DFT (r2SCAN) gives the (110) surface of Fe2CoPt3 in P2/m (9.2 Å film) a γ_surf of 2.14 J/m².
PET-OMat-S (machine-learned potential) predicts that a neutral Y vacancy (12-fold site) in Y6GaBi2 in P-62m (27-atom cell, from the pure elements) has an E_f of 1.59 eV.
v2-sregTM predicts that a Mg atom occupying a Ca lattice site (Mg_Ca) in CaWO4 in #13 (1 in 4) has a calculated max. energy gap near E_F of 3.668 eV and a calculated energy gap between occupied and unoccupied states of 3.668 eV.
r²SCAN+SOC predicts that TiRhPdCu in #47 has an electronic DOS in a window of about ±0.4 eV centered on the Fermi energy of 0.374 states/eV per atom.
DFT (LDA) predicts that the (100) surface of Al2BP3 in Imm2 (9.0 Å film) has an electron affinity (EA) of 4.85 eV.
r²SCAN+SOC gives Ti4TaRu5 in #123 a cell volume per atom of 14.7 Å^3/atom.
N12 predicts that TiV2MoO6 in #146 has a maximum spin magnetic moment on a single atom of 1.511 μ_B.
DFT (PBEsol) predicts that the (311) surface plane of L12 CrPt3 in #221 (4.7 Å film) has a γ_surf of 2.36 J/m².
PET-OMat-S (machine-learned potential) predicts that the (001) surface plane of Mn2Ge in #139 (6.1 Å film) has a γ_surf of 0.82 J/m².
r²SCAN+SOC gives PdAuAg4 in #12 an electronic DOS in a window of about ±0.2 eV centered on the Fermi energy of 0.256 states/eV per atom.
sX-LDA predicts that a neutral H interstitial in Be2La2O5 in C2/c (36-atom cell) has a calculated max. energy gap near E_F of 4.933 eV, a calculated energy gap between occupied and unoccupied states of 0.574 eV, a net spin magnetization integrated over the cell of 1 μ_B and a maximum spin magnetic moment on a single atom of 0.223 μ_B.
hybrid DFT (HSE06) predicts that the (10-10) surface plane of HfIrIn in #189 (8.8 Å film) (remark: doubtful: it includes the strain energy of another functional's geometry) has a γ_surf of 1.93 J/m².
hybrid DFT (HSE06) gives the (110) surface plane of chalcopyrite CuBSe2 (3.7 Å film) a γ_surf of 0.18 J/m².
BLYP gives HfSiO4 in I41/amd a calculated max. energy gap near E_F of 5.049 eV and a calculated energy gap between occupied and unoccupied states of 5.049 eV. Experiment gives HfSiO4 (amorphous) a band gap of 6.0 eV.
HSE12s predicts that the (11-20) surface plane of Ni3Fe in #166 (3.7 Å film) has a calculated band gap of 0.00 eV.
DFT (r2SCAN) predicts that the (010) surface plane of SrZn2Sn2 in #11 (4.5 Å film) has a γ_surf of 0.65 J/m².